Calculated properties

Crystal, Symmetry, Case, Theory, Work function Φ [eV]
WIr intermetallic, P4/mmm, (1 0 1)-oriented surface, PBE, 5.2
CsPt2P2, C2/m, (001) surface, r2SCAN, 0.9
(10-11) 3R-CuO2Rh surface, -, -, r2SCAN, 5.6
ScHf10N12 (scandium hafnium nitride), C2/m, (2 2 -1)-oriented surface, r2SCAN, 2.5